r2SCAN+rVV10 predicts that a short-circuited Ni(001)/Hf0.5Zr0.5O2(001)/Ni(001) capacitor with the film in the ferroelectric Pca2_1 phase (4 cation layers thick, ordered cation sublattice, fcc Ni matched to the film's in-plane cell, single-domain model with abrupt interfaces, polarization taken relative to cubic fluorite, P-head interface) (remark: not checked against measurements) has an interfacial O–Ni contact density (O in the film, Ni in the electrode) of 9.5 per nm², a length of the shortest contact between oxygen in the film and nickel in the electrode of 1.98 Å, a ⟨d⟩ of O(film)–Ni(electrode) contacts of 2.03 Å, an interfacial Hf–Ni contact density (Hf in the film, Ni in the electrode) of 13.3 per nm², a length of the shortest contact between hafnium in the film and nickel in the electrode of 2.54 Å and a ⟨d⟩ of Hf(film)–Ni(electrode) contacts of 2.85 Å.